DFT results

Compound & Space group & Method & Remark & Result \\
\hline
Sn5SbSe4 & I4/m & r2SCAN+rVV10 & - & states at the Fermi level 0.31 per eV per atom \\
Tl3CeSb2Se6 & C2/m & r2SCAN+rVV10 & - & mean Bader charge (Tl) 0.54 e; mean Bader charge (Ce) 1.77 e; mean Bader charge (Sb) 1.04 e; mean Bader charge (Se) -0.91 e \\
Na3Cd2ZrO6 & C2/m & HSE06 hybrid DFT & - & sizes of the largest moments within atomic spheres (O) 0.19 μB \\
AgZnRhF6 & P-31c & r2SCAN shifted to the HSE06 gap & - & refractive index at 589 nm (across c) 1.72; refractive index at 589 nm (along c) 1.70 \\
Ba4BiAsO & I4mm & r2SCAN+rVV10 & - & mean Bader basin volume (Ba) 29.7 Å³; mean Bader basin volume (Bi) 61.0 Å³; mean Bader basin volume (As) 49.1 Å³; mean Bader basin volume (O) 16.7 Å³ \\
Y2Fe2Al & P4/mbm & r2SCAN meta-GGA & - & states at the Fermi level 0.63 per eV per atom \\
CuAg6 & C2/m & r2SCAN meta-GGA & - & plasma frequency 8.54 eV; rms Fermi velocity 13.3 ×10⁵ m/s; resistivity times mean free path 9.19 ×10⁻¹⁶ Ω m²; lowest plasma frequency 8.37 eV; highest plasma frequency 8.72 eV; resistivity times mean free path along best axis 8.97 ×10⁻¹⁶ Ω m² \\
C10H6CoN6NaO8 & P-1 & r2SCAN+rVV10 & - & formation energy -0.42 eV/atom \\
Ti2Ta2In & I4/mmm & r2SCAN meta-GGA & - & reflectance (450 nm) 45 %; reflectance (550 nm) 51 %; reflectance (633 nm) 60 %; reflectance (650 nm) 60 % \\
Hf4CoCu & P4/mmm & r2SCAN meta-GGA & - & mean Bader basin volume (Hf) 18.1 Å³; mean Bader basin volume (Co) 18.3 Å³; mean Bader basin volume (Cu) 18.7 Å³ \\
anti-litharge CuI & - & r2SCAN+rVV10 & - & field gradient Vzz (Cu) -0.83 ×10²¹ V/m²; field gradient's asymmetry (Cu) 0.00; quadrupole coupling size (Cu) 4.44 MHz; highest NQR line (Cu) 2.22 MHz; field gradient Vzz (I) 13.9 ×10²¹ V/m²; field gradient's asymmetry (I) 0.00 \\
Nb2V3Mo & R-3m & r2SCAN meta-GGA & metallic, and in good metals electrons carry most of the heat & bulk over shear modulus 2.92; longitudinal sound speed 6.26 km/s; transverse sound speed 3.03 km/s; mean sound speed 3.41 km/s; Debye temperature 406 K; minimum lattice thermal conductivity 1.1 W/(m K) \\
Y3MgIn2 & P4/mmm & r2SCAN meta-GGA & - & mean Bader charge (Y) 1.30 e; mean Bader charge (Mg) -0.62 e; mean Bader charge (In) -1.64 e \\
K2NaBiCl6 & P21/c & r2SCAN+rVV10 & - & mean Bader basin volume (K) 21.3 Å³; mean Bader basin volume (Na) 9.0 Å³; mean Bader basin volume (Bi) 20.0 Å³; mean Bader basin volume (Cl) 34.9 Å³ \\
CoSc6Br10 & P-1 & r2SCAN+rVV10 & - & elastic constant (C11) 69.2 GPa; elastic constant (C12) 13.8 GPa; elastic constant (C13) 12.9 GPa; elastic constant (C22) 60.5 GPa; elastic constant (C23) 14.4 GPa; elastic constant (C33) 57.5 GPa \\
Sr3Cu2RuO9 & P-3m1 & r2SCAN meta-GGA & - & volume 11.7 Å³/atom \\